DFT results

Within DFT-HSE06, Ru on In's site in wurtzite InN [P63mc] (remark: an unsure finite-size correction; less sure for a partly filled d or f shell; this method missed its lab check) is found to have a (3+/2+) triple donor level above the valence band of 0.30 eV and a (3+/2+) triple donor level below the conduction band of 0.37 eV.
Within DFT-HSE06, S-substitutional Pb in freestanding ML 2H-MoS2 (remark: such values missed their lab check) is found to have a (2+/+) double donor level above the valence band of -0.42 eV, a (2+/+) double donor level below the conduction band of 2.64 eV, an ε(+2/+1) − E_vac of -6.79 eV, a (+/0) donor level above the valence band of 0.48 eV, a (+/0) donor level below the conduction band of 1.74 eV and an ε(+1/0) − E_vac of -5.90 eV.
Within rev-vdW-DF2, Mo-substitutional Hf in freestanding ML 2H-MoTe2 (remark: such values missed their lab check) is found to have a (−/2−) double acceptor level above the valence band of 1.06 eV, a (−/2−) double acceptor level below the conduction band of 0.05 eV and an ε(-1/-2) − E_vac of -4.02 eV.
Within DFT-HSE06, F_O in ferroelectric orthorhombic HfO2 (Wyckoff 4a site, coordinated by 3 Hf and 1 O, mean neighbour distance 2.21 Å) (remark: the host's gap may be too narrow; this method missed its lab check) is found to have a (+/−) transition level above the valence band of 5.54 eV and a (+/−) transition level below the conduction band of 0.54 eV.
Within DD-RSH-CAM, Er on Si's site in zinc-blende GeSi [F-43m] (remark: not converged with the cell's size; a charge may not be stable; this method missed its lab check; 4f levels left out) is found to have a (+/0) donor level above the valence band of 0.21 eV, a (+/0) donor level below the conduction band of 0.80 eV, a (0/−) acceptor level above the valence band of 0.34 eV and a (0/−) acceptor level below the conduction band of 0.66 eV.
Within r2SCAN+rVV10, Ge on Mo's site in free-standing monolayer 2H-MoSe2 (remark: such values missed their lab check) is found to have a (+/0) donor level above the valence band of 0.05 eV, a (+/0) donor level below the conduction band of 1.52 eV, an ε(+1/0) − E_vac of -5.53 eV, a (0/−) acceptor level above the valence band of 0.86 eV, a (0/−) acceptor level below the conduction band of 0.71 eV and an ε(0/-1) − E_vac of -4.72 eV.
Within DD-r2SCAN, N_i in c-Si (M_tot = 1 μ_B at q = 0, M_tot = 0 μ_B at q = -1, metastable state at q = 0) is found to have a (0/−) acceptor level above the valence band of 0.35 eV and a (0/−) acceptor level below the conduction band of 0.79 eV.
Within DD-RSH-CAM, Y_Zn in zinc-blende ZnTe (remark: the carriers may be the host's own; spin-orbit coupling matters here, and is left out; this method missed its lab check) is found to have a (+/−) transition level above the valence band of 2.35 eV and a (+/−) transition level below the conduction band of 0.46 eV.
Within DFT-HSE06, N occupying the oxygen site in amorphous 10:1:1 In-Ga-Zn oxide (at the oxygen site whose three bonds to indium measured 2.07, 2.10 and 2.16 Å before defect formation) (remark: a learned potential made the glass; not checked against measurements, and a related check on crystals missed; one site in one model) is found to have a (+/−) transition level above the valence band of 1.94 eV.
Within r2SCAN+rVV10, Pt adatom defect on a suspended 1T-SnS2 monolayer (remark: such values missed their lab check) is found to have a (2+/+) double donor level above the valence band of -0.27 eV, a (2+/+) double donor level below the conduction band of 2.23 eV, an ε(+2/+1) − E_vac of -7.39 eV, a (+/0) donor level above the valence band of 0.77 eV, a (+/0) donor level below the conduction band of 1.19 eV and an ε(+1/0) − E_vac of -6.35 eV.
Sb substituting for Sn in free-standing monolayer 1T-SnSe2 was studied in dielectric-dependent range-separated hybrid r2SCAN (remark: such values missed their lab check), where its (+/0) donor level above the valence band equals 1.10 eV, its (+/0) donor level below the conduction band equals 1.26 eV, its ε(+1/0) − E_vac equals -5.95 eV, its (0/−) acceptor level above the valence band equals 1.68 eV, its (0/−) acceptor level below the conduction band equals 0.69 eV and its ε(0/-1) − E_vac equals -5.37 eV.
Rh_Ge in diamond-cubic Ge [Fd-3m] was studied in r2SCAN with HSE06 band edges (remark: an unsure finite-size correction; spin-orbit coupling matters here, and is left out; less sure for a partly filled d or f shell; this method missed its lab check), where its (0/−) acceptor level above the valence band equals 0.43 eV and its (0/−) acceptor level below the conduction band equals 0.33 eV.
Within DD-r2SCAN, a H_i-O_i pair in A-La2O3 (most stable geometry for each charge state) (remark: the same atoms are lower as another defect; the pair may not be bound; not checked against measurements) is found to have a (2+/+) double donor level above the valence band of 0.83 eV, a pressure derivative of the (+2/+1) level position above the valence-band maximum of -18 meV/GPa and a ∂(E_CBM − ε(+2/+1))/∂P of 21 meV/GPa.
Within HSE06 on r2SCAN geometries, an Mg atom dissolved interstitially in amorphous LaAlO3 (lowest-energy site per supercell, averaged over supercells) (remark: not checked against measurements; a learned potential made the glass; charge or spin leaves the guest in some cells; an electronic state is unsure; a charge between them is left out, as it didn't stay on the guest) is found to have a (2+/0) transition level above the valence band of 4.64 eV.
Within rev-vdW-DF2, a vacancy of Se beside a vacancy of Se across the layer in free-standing monolayer 2H-WSe2 (remark: such values missed their lab check) is found to have a (0/−) acceptor level above the valence band of 1.41 eV, a (0/−) acceptor level below the conduction band of 0.19 eV, an ε(0/-1) − E_vac of -3.90 eV, a (−/2−) double acceptor level above the valence band of 2.18 eV, a (−/2−) double acceptor level below the conduction band of -0.58 eV and an ε(-1/-2) − E_vac of -3.14 eV.
Rh_Si in β-Si3N4 (total magnetic moment 1 μB for q = 0 and 2 μB for q = -1) was studied in DD-r2SCAN, where its (0/−) acceptor level above the valence band equals 2.50 eV and its (0/−) acceptor level below the conduction band equals 4.45 eV.
an extra Li atom in porous organosilicate glass (SiCOH) with two methyl groups to three Si (mean over cells' lowest sites) was studied in DFT-r2SCAN (remark: not checked against measurements; the glass is a bond-switching model), where its (+/0) donor level above the valence band equals 5.50 eV.
Within DD-r2SCAN, Ga_i in beta-Ga2O3 [C2/m] (total magnetic moment 0 μB for q = +3 and 1 μB for q = +2) (remark: one charge is never the lowest (negative U)) is found to have a (3+/2+) triple donor level above the valence band of 4.38 eV and a (3+/2+) triple donor level below the conduction band of 1.16 eV.
Re_Si in α-quartz SiO2 [P3_221] (M_tot = 4 μ_B at q = -1, M_tot = 3 μ_B at q = -2, metastable state at q = -1) was studied in DFT-HSE06, where its (−/2−) double acceptor level above the valence band equals 6.16 eV and its (−/2−) double acceptor level below the conduction band equals 1.66 eV.
Zn_Ga in cubic GaP was studied in HSE06 + a hydrogenic model with r2SCAN's band mass (remark: not checked against measurements), where its (0/−) acceptor level above the valence band equals 0.06 eV and its (0/−) acceptor level below the conduction band equals 2.20 eV. Experiment gives GaP (F-43m) a defect level above the valence band of 69.7 meV (for Zn, acceptor). Experiment gives GaP (zincblende, F-43m) a defect level above the valence band of 0.0697 eV (for Zn, shallow acceptor, Ga site).
Within DFT-HSE06, Na_Ca in alpha-CaF2 (most stable geometry for each charge state) (remark: not checked against measurements) is found to have a (0/−) acceptor level above the valence band of 1.21 eV, a pressure derivative of the (0/-1) level position above the valence-band maximum of 4 meV/GPa and a ∂(E_CBM − ε(0/-1))/∂P of 72 meV/GPa.
Within DFT-r2SCAN, a V_Ga-H_i pair in ZnGaInO4 [P2/m] (ordered-cation model, N↑ − N↓ equivalent to 1 μB at q = +1 and 0 μB at q = 0) (remark: one charge is never the lowest (negative U); the spin is unsure; this method missed its lab check) is found to have a (+/0) donor level above the valence band of 0.48 eV and a (+/0) donor level below the conduction band of 1.32 eV.
W_Ge in ordered Ge0.25Si0.75 [P-4m2] (chemically ordered alloy) was studied in DD-RSH-CAM (remark: spin-orbit coupling matters here, and is left out; less sure for a partly filled d or f shell; a charge may not be stable; this method missed its lab check), where its (0/−) acceptor level above the valence band equals 0.88 eV and its (0/−) acceptor level below the conduction band equals 0.02 eV.
Within r2SCAN with HSE06 band edges, As_O in rutile SnO2 (remark: a lower state may be missing; the host's gap may be too narrow; this method missed its lab check) is found to have a (+/0) donor level above the valence band of 2.63 eV and a (+/0) donor level below the conduction band of 0.22 eV.
V_O in α-Al2O3 (total magnetic moment 1 μB for q = -1 and 0 μB for q = -2) was studied in HISS (remark: one charge is never the lowest (negative U); this method missed its lab check), where its (−/2−) double acceptor level above the valence band equals 8.62 eV and its (−/2−) double acceptor level below the conduction band equals 0.83 eV.
substitutional Ga on the Ge site in a freestanding puckered GeS monolayer was studied in DFT-HSE06 (remark: such values missed their lab check), where its (+/0) donor level above the valence band equals 0.80 eV, its (+/0) donor level below the conduction band equals 1.66 eV, its ε(+1/0) − E_vac equals -4.79 eV, its (0/−) acceptor level above the valence band equals 1.43 eV, its (0/−) acceptor level below the conduction band equals 1.02 eV and its ε(0/-1) − E_vac equals -4.16 eV.
Within r2SCAN+rVV10, O2 on Se's site in free-standing monolayer PdSe2 (pentagonal) (remark: such values missed their lab check) is found to have a (0/−) acceptor level above the valence band of 1.79 eV, a (0/−) acceptor level below the conduction band of -0.18 eV and an ε(0/-1) − E_vac of -3.83 eV.
V_O in wurtzite ZnO [P6_3mc] (total magnetic moment 0 μB for q = +2 and 1 μB for q = +1) was studied in DFT-HSE06 (remark: one charge is never the lowest (negative U)), where its (2+/+) double donor level above the valence band equals 1.91 eV and its (2+/+) double donor level below the conduction band equals 0.63 eV.
Within rev-vdW-DF2, In-substitutional Na in freestanding ML InSe (remark: the same atoms are lower as another defect; such values missed their lab check) is found to have a (0/−) acceptor level above the valence band of 1.18 eV, a (0/−) acceptor level below the conduction band of 0.28 eV, an ε(0/-1) − E_vac of -4.97 eV, a (2+/0) transition level above the valence band of -0.29 eV, a (2+/0) transition level below the conduction band of 1.75 eV and an ε(+2/0) − E_vac of -6.45 eV.
Within DD-RSH-CAM, In_As in monoclinic As2Se3 [P2_1/c] (occupying 4e with 3 Se neighbours at an average 2.42 Å) (remark: a lower state may be missing; a charge may not be stable) is found to have a (0/−) acceptor level above the valence band of 1.97 eV and a (0/−) acceptor level below the conduction band of 0.22 eV.
Within DD-RSH-CAM, As_i in 1T-HfS2 [P-3m1] (remark: a lower state may be missing; this method missed its lab check) is found to have a (+/−) transition level above the valence band of 1.66 eV and a (+/−) transition level below the conduction band of 0.39 eV.
Al_C in 4H-SiC [P6_3mc] (most stable geometry for each charge state) was studied in DFT-r2SCAN (remark: the same atoms are lower as another defect; the spin is unsure; not checked against measurements), where its (+/0) donor level above the valence band equals 1.10 eV, its pressure derivative of the (+1/0) level position above the valence-band maximum equals 8 meV/GPa and its ∂(E_CBM − ε(+1/0))/∂P equals -6 meV/GPa.